Calculated properties

With r²SCAN, we obtain for phosphorus trapped by the silicon vacancy in NbSi₂ (P6₂22) (5 Nb and 7 Si around the phosphorus atom) a vibrational energy ħω of P in the fixed host (lowest of three modes) of 31 meV, a vibrational energy ħω of P in the fixed host (middle of three modes) of 32 meV and a vibrational energy ħω of P in the fixed host (highest of three modes) of 41 meV.